Computed values

α-Al2O3, vacancy–Zn complex (VO–ZnAl), charge +2, spin 1/2, about C1 symmetry, nucleus: O with 4 Al at 1.87 to 1.96 Å, 3.77 Å from the atom with the most spin | r2SCAN on HSE06 geometries | C_Q(¹⁷O) 2.33 MHz | ∫(ρ↑ − ρ↓) dV over the atom's Voronoi cell 0.028 electrons
ferroelectric orthorhombic HfO2, Ta substitutional on Hf (TaHf), charge -2, spin 1/2, about C1 symmetry, nucleus: O with 3 Hf at 2.05 to 2.49 Å and 1 Ta at 2.10 Å, 2.1 Å from the atom with the most spin | r2SCAN on HSE06 geometries (remark: this charge is never the stable one; the electron may be partly the host's own) | C_Q(¹⁷O) -1.33 MHz | ∫(ρ↑ − ρ↓) dV over the atom's Voronoi cell 0.054 electrons
monoclinic ZrO2 (P2_1/c), Mo substitutional on Zr (MoZr), charge -1, spin 3/2, about C1 symmetry, nucleus: O with 2 Zr at 2.04 to 2.08 Å and 1 Mo at 2.06 Å, 2.06 Å from the atom with the most spin | DD-PBE0 on HSE06 geometries (remark: the sign means little, as η is near 1) | C_Q(¹⁷O) -1.39 MHz
bixbyite Y2O3, vacancy–Al complex (VO–AlY), charge -1, spin 1/2, on the Y site with 6 O at a mean 2.28 Å, about C1 symmetry, nucleus: O with 1 Al at 1.80 Å and 3 Y at 2.30 to 2.39 Å, 4.39 Å from the atom with the most spin | PBEsol on HSE06 geometries (remark: the sign means little, as η is near 1) | C_Q(¹⁷O) -0.78 MHz
zircon-type HfSiO4, La–La complex (LaHf–LaHf), charge -1, spin 1/2, about C2h symmetry, nucleus: O with 1 Si at 1.61 Å, 1 Hf at 2.16 Å and 1 La at 2.27 Å, 4.18 Å from the atom with the most spin, mean of 2 alike | HSE06 hybrid DFT (remark: the sign means little, as η is near 1) | C_Q(¹⁷O) -2.56 MHz | electric field gradient asymmetry parameter 0.93
ZnO, Na–Ag complex (NaZn–AgZn), charge -1, spin 1/2, about Cs symmetry, nucleus: O with 2 Zn at 1.92 Å, 1 Ag at 2.02 Å and 1 Na at 2.25 Å, 2.02 Å from the atom with the most spin | r2SCAN on HSE06 geometries (remark: sensitive to the k-mesh) | C_Q(¹⁷O) -4.79 MHz | ∫(ρ↑ − ρ↓) dV over the atom's Voronoi cell 0.249 electrons